At the r²SCAN level, amorphous indium silicon oxide (In:Si = 5:1 in atomic ratio) with interstitial hydrogen (averaged over samples, E_F at the CBM, relative to ½H2) (remark: a learned potential made the glass; the activation energy is too high, to judge by measurements on In-Ga-Zn oxides) shows an E_f + E_m (lowest formation energy, long-range migration barrier), q = +1 of -0.08 eV.
According to HISS, interstitial H in amorphous In-Zn oxide (In:Zn = 1:2) (mean over samples, Fermi level at the conduction band minimum, against ½H2) (remark: a learned potential made the glass; the activation energy is too high, to judge by measurements) has an E_f + E_m (lowest formation energy, long-range migration barrier), q = +1 of 0.32 eV.
At the HISS level, amorphous indium gallium magnesium oxide (In:Ga:Mg = 1:1:1 in atomic ratio) with interstitial hydrogen (154-atom cell, configuration 5, Fermi energy at the conduction band edge, ½H2 reference) (remark: a learned potential made the glass; the activation energy is too high, to judge by measurements on In-Ga-Zn oxides) shows an E_f + E_m (lowest formation energy, long-range migration barrier), q = +1 of 1.13 eV.
According to r²SCAN, amorphous indium gallium zinc oxide (In:Ga:Zn = 2:2:1 in atomic ratio) with interstitial hydrogen (168-atom cell, configuration 2, Fermi energy at the conduction band edge, ½H2 reference) (remark: a learned potential made the glass; the activation energy is too high, to judge by measurements) has an E_f + E_m (lowest formation energy, long-range migration barrier), q = +1 of -0.09 eV.